First-principles data

DFT-r2SCAN predicts that the magnesium manganese germanide MgMn4Ge3 (Pnma) has an energy of formation of -0.15 eV per atom.
r2SCAN+rVV10 gives the titanium tin oxide TiSn3O5 (I4/mmm) a net moment of 0.00 μB per atom.
PBEsol+DMFT at 600 K with a fixed double counting, paramagnetic predicts that intermetallic La12Ni6Au (Im-3) has a paramagnet's gap by DMFT of 0.0 eV, a mass enhancement by DMFT of 1.04, an electronic heat capacity coefficient γ by DMFT, per formula unit of 56.5 mJ/(mol K²), a largest instantaneous local moment along one axis by DMFT of 1.01 μB and a paramagnet's largest lasting local moment along one axis by DMFT of 0.04 μB.
DFT-r2SCAN predicts that BiPb7Pd8CoZr8 (R3m) has a volume of 21.6 Å³ per atom.
DFT-r2SCAN gives intermetallic Cu3Be (Fm-3m) a density of 7.77 g/cm³, an energy above competing phases of 62 meV/atom, a cohesive energy of 3.87 eV/atom and a states at Fermi level of 0.28 per eV per atom.
r2SCAN+rVV10 gives the copper tantalum fluoride CuTaF8 (P21/c) a net moment of 0.00 μB per atom.
DFT-r2SCAN predicts that Ruddlesden-Popper Cr2Sr3O7 has a largest atomic moment of 1.59 μB, a magnetisation of 0.00 T and a size of the spin polarisation at Fermi level of 0.00 %.
DFT-r2SCAN gives the niobium nitride Nb3N (C2/m) a volume of 15.0 Å³ per atom.
DFT-r2SCAN predicts that the copper chromium tin selenide CuCrSnSe4 (Imma) has a largest atomic moment of 2.91 μB, a magnetisation of 0.00 T and a lead of parallel spins over the best other order of -16 meV per magnetic atom.
r2SCAN+U gives the rubidium copper cobalt oxide RbCuCoO2 (P21) a volume of 19.2 Å³ per atom.
DFT-r2SCAN gives an intermetallic Y5Ni2(100) slab (C2/c) (no spin) a work function of 2.87 eV.
DFT-r2SCAN predicts that Mn6IrGe (Fm-3m) (remark: the magnetic order is undecided) has a largest atomic moment of 3.80 μB, a magnetisation of 0.69 T, a size of the spin polarisation at Fermi level of 17 % and a lead of parallel spins over the best other order of -165 meV per magnetic atom.
DFT-r2SCAN gives the tantalum rhenium boride TaReB (Ima2) a volume of 12.5 Å³ per atom.
r2SCAN+rVV10 predicts that the (11-1) surface of Ti2CrCoAs2 (P21/m) has a surface energy of 2.08 J/m².
r2SCAN+rVV10 predicts that Mn5TeCl9 (P21212) has an energy of formation of -1.50 eV per atom.
r2SCAN+rVV10 predicts that the tin oxide Sn2O (P-1) has a net moment of 0.00 μB per atom.